DFT results

DFT (PBEsol) gives Nb1 O4 P1 (space group Pna21, orthorhombic) a formation energy of -2.21 eV per atom.